First-principles data

When Al3GaSbAs3 (R3m) is calculated with GGA-PBEsol, the HV (empirical estimate) is 5.554 GPa, the vL (polycrystal) is 5.212 km s⁻¹, the S-wave velocity of the polycrystalline material is 2.947 km s⁻¹ and the Debye temperature ΘD from the average sound velocity is 336.6 K.

When ordered Si0.5Sn0.375Ge0.125 (P-43m) is calculated with PET-OMat-S (machine-learned potential), the HV (empirical estimate) is 5.671 GPa.

We ran vdW-DF-cx on SnC7 (P-43m) and found that its HV (empirical estimate) is 28.98 GPa, its vL (polycrystal) is 10.07 km s⁻¹, its S-wave velocity of the polycrystalline material is 6.080 km s⁻¹ and its Debye temperature ΘD from the average sound velocity is 996.1 K.

We ran PET-MAD-S 1.6 (machine-learned potential) on Al3GaAs4 (P-43m) and found that its HV (empirical estimate) is 6.022 GPa, its vL (polycrystal) is 5.422 km s⁻¹, its S-wave velocity of the polycrystalline material is 3.126 km s⁻¹ and its Debye temperature ΘD from the average sound velocity is 363.9 K.